Q: What does HSE06-D3(BJ)//r2SCAN+rVV10 with a ωB97M-V cluster correction give for the etch step (*Si)3Si• + CH3F(g) → (*Si)3SiF + CH3(g) (the dangling bond taking F from CH3F) on (111)-oriented silicon in which every top surface atom carries one H atom (periodic slab with a lateral area of 1.15 nm²) (remark: r2SCAN+rVV10 missed its lab check on barriers; semilocal DFT tends to lower or remove radicals' barriers)?
A: The activation energy from the adsorbed state is 0.99 eV, the barrier height relative to the separated reactants is 0.85 eV, the reverse activation energy relative to the adsorbed products is 1.91 eV and the overall activation energy (maximum energy rise from any state to any later state, desorption included) is 0.99 eV.

Task: estimate the HSE06-D3(BJ)//r2SCAN+rVV10 with a CCSD(T) cluster correction result for the etch step (*O)SiF3 + HF(g) → *OH + SiF4(g) (HF breaking the last Si-O back bond; once the site has reacted with 1 HF) on α-quartz SiO<sub>2</sub>(0001) surface with 9.7 F atoms/nm² (periodic slab with a lateral area of 1.44 nm²) (remark: r2SCAN+rVV10 missed its lab check on barriers).
Answer: activation energy from the adsorbed state 1.35 eV, barrier height relative to the separated reactants 1.12 eV and reverse activation energy relative to the adsorbed products 1.62 eV